First-principles data

Crystal & Functional & Remark & Result \\
\hline
non-crystalline SnGeSe (atomic ratio Sn:Ge:Se = 10:26:64) & r2SCAN+rVV10 & a learned potential made the glass & harmonic c$_V$ at 100 K 0.212 J g⁻¹ K⁻¹; harmonic c$_V$ at 150 K 0.253 J g⁻¹ K⁻¹; harmonic c$_V$ at 200 K 0.273 J g⁻¹ K⁻¹; harmonic c$_V$ at 250 K 0.284 J g⁻¹ K⁻¹; harmonic c$_V$ at 300 K 0.291 J g⁻¹ K⁻¹; harmonic c$_V$ at 400 K 0.297 J g⁻¹ K⁻¹ \\
non-crystalline Al–Si–Li–O (24.1 at.% Al, 9.8 at.% Si, 6.9 at.% Li and 59.2 at.% O) & r2SCAN+rVV10 & a learned potential made the glass & harmonic c$_V$ at 500 K 1.07 J g⁻¹ K⁻¹; harmonic c$_V$ at 600 K 1.13 J g⁻¹ K⁻¹ \\